Calculated properties

Hg-doped GaN (P63mc, 1.39% of Ga sites substituted, 6.1×10²⁰ cm⁻³), non-SOC calculation, ordered array of neutral impurities, host at its undoped r2SCAN lattice constants
functional: r2SCAN meta-GGA
remark: not checked against measurements; its carriers are neither clearly free nor bound; the valence band edge is ill-defined
doping-induced shift of the lowest level of the split valence band edge (minority spin): -0.098 eV
spectral weight of the lowest-lying minority-spin level derived from the valence-band edge: 53 %
minority-spin VB edge shift (doped − undoped), second-lowest split level: 0.232 eV
minority-spin spectral weight of the second-lowest VBM sublevel: 41 %

cubic SrTiO₃ (Pm-3m) with a 4.17% Cl fraction on the O sublattice (2.1×10²¹ cm⁻³), non-SOC calculation, ordered array of neutral impurities, host at its undoped r2SCAN lattice constants
functional: r2SCAN meta-GGA
remark: not checked against measurements; forms that distort the whole host were lower
change in energy with doping of the lowest level arising from valence band edge splitting: -0.201 eV
SW of the lowest VBM sublevel: 7 %
ΔE on doping of the 2nd-lowest split VBM level: -0.091 eV
spectral weight (SW) of the second lowest of the levels split from the top of the valence band: 56 %
change on doping of the energy of the third-lowest level split off the valence band edge: 0.008 eV
spectral weight of the third-lowest split valence-band-edge level: 33 %

crystalline InGaZnO₄ (R3m) at a substitutional Se doping level of 1.4×10²¹/cm³ (Ga-site fraction 11.1%), Ga and Zn ordered into separate layers, periodic C1h impurity centers in the neutral charge state, lattice vectors from r2SCAN before doping, SOC off
functional: LAK on r²SCAN geometries
remark: not checked against measurements; another form is close in energy, and other methods may prefer it
doping-induced shift of the lowest level of the split valence band edge (minority spin): -0.168 eV
spectral weight of the lowest-lying minority-spin level derived from the valence-band edge: 7 %
minority-spin VB edge shift (doped − undoped), second-lowest split level: -0.004 eV
minority-spin spectral weight of the second-lowest VBM sublevel: 81 %